First-principles data

Al2Ga5P4Sb3 (R3m), -2.4% biaxial strain in the (10-10) plane by r²SCAN -> E_strained − E_unstrained 12.96 meV/atom, half-trace of the in-plane stress tensor (compression negative) -3.713 GPa
InSb, -1.6% biaxial strain in the (110) plane by DFT-LDA -> E_strained − E_unstrained 4.809 meV/atom, half-trace of the in-plane stress tensor (compression negative) -1.418 GPa